DFT results

At the PBEsol level, In substituting for Sn in AgSnSe2 (R-3m) (1 in 7) shows a D(E) averaged from about 0.4 eV below to about 0.4 eV above EF of 0.284 states/eV per atom.
According to HSE06@PBE, the (100) surface of monoclinic InGaO3 (C2/m) (6.3 Å film) has an E_vac − E_CBM of 4.45 eV.
At the PBE level, a neutral vacant O site (next to 1 Ir and 2 Ti) in TiIrO4 (Cmmm) (24-atom cell, μi = μi(pure element)) shows a formation energy of 3.54 eV.
According to PBE, KYAl8(010) (C2/m) (t_film = 8.6 Å) has a D(E) averaged from about 0.2 eV below to about 0.2 eV above EF of 0.407 states/eV per atom.
At the MACE-MPA-0+D3(BJ) (machine-learned potential) level, YSc2AlO6 (R3) shows an arithmetic mean of the Voigt and Reuss shear moduli of 79.85 GPa, a Hill-averaged Young's modulus of 208.1 GPa, a c11 of 309.0 GPa, a c12 of 145.9 GPa, a c13 of 108.6 GPa and a c33 of 254.2 GPa.
According to LDA, Na3Ta2SbO9 (P-3m1) (remark: doubtful) has a direction-averaged hole mass mh (harmonic mean) of 1.473 m_e.
According to PET-OMAD-S (machine-learned potential), SnSi4CGe4 (Imm2) has an arithmetic mean of the Voigt and Reuss shear moduli of 45.33 GPa, a Hill-averaged Young's modulus of 115.4 GPa, an isotropic Poisson ratio (VRH) of 0.273, a Vickers hardness HV from an empirical formula of 6.845 GPa, a speed of sound (longitudinal, polycrystalline) of 5.705 km/s and a transverse acoustic velocity vT in polycrystalline form of 3.190 km/s.
At the LDA level, a Bi-for-Te substitution (site 2 of 2) in In4Te2SeS (P3m1) (12.5% Bi-doped, under -3% (0001) epitaxial strain) (remark: doubtful: the moment doesn't fit the electron count, so bands are partly filled on this k-mesh) shows a M_tot per cell of 0.667 μ_B and a maximum atom-resolved spin moment of 0.265 μ_B.
According to PET-OMat-S (machine-learned potential), the (100) surface of AlCu (C2/m) (4.3 Å film) has a surface energy per unit area of 0.83 J/m^2.
At the MACE-MPA-0 (machine-learned potential) level, Sr2RuPbO6 (C2/m) shows a bulk modulus B0 of 109 GPa.
At the PBE level, HfNbCN (R3m) shows a D(E) averaged from about 0.2 eV below to about 0.2 eV above EF of 0.340 states/eV per atom and a mean carrier speed at the Fermi energy of 6.551 10⁵ m/s.
At the PBE+D3(BJ) level, a Br-for-Se substitution (site 1 of 4) in TaNbS2Se2 (P3m1) (Br doping level: 25%) shows a unit cell dimension a of 3.348 Å, a lattice parameter c of 24.35 Å, a mean distance between the dopant and its 3 nearest neighbours of 2.648 Å and a ΔV_atom/V_atom of 1.108 %.
According to PBEsol, CsRbAgInBr6 (F-43m) has a density of 4.739 g/cm^3, an avg. NN distance rNN of 2.928 Å, a unit cell dimension a of 10.89 Å, a Cs–neighbour distance averaged over the 12 closest atoms of 3.849 Å and a Rb–neighbour distance averaged over the 12 closest atoms of 3.849 Å.
According to PBEsol, NiRh2Te4 (Cm) has a V/N of 20.9 Å³ per atom.
At the WC level, the (11-20) surface of ZrN (P63/mmc) (11.1 Å film) shows a D(E) averaged from about 0.2 eV below to about 0.2 eV above EF of 0.561 states/eV per atom.
When GaTe (C2/m) is measured, the ionisation energy is 4.95 eV. At the optB86b-vdW level, a freestanding sheet of ε-gallium(II) telluride (P-6m2) (1-layer) shows an IP of 5.44 eV.